First-principles data

We ran LAK on r2SCAN+rVV10 geometries on Sb-doped 2H-WSe$_2$ (P63/mmc) with 2.08% of Se sites substituted (6.7×10²⁰ cm⁻³) (layered bulk, neutral dopants in a periodic supercell, undoped r2SCAN+rVV10 lattice parameters, without SOC) (remark: the same calculation in HSE06 missed its lab check) and found that its rigid-band optical mass of the undoped host at the same hole density is 0.829 m_0 and its unscreened plasma energy of the undoped host in the rigid-band approximation at the same hole concentration is 1.06 eV.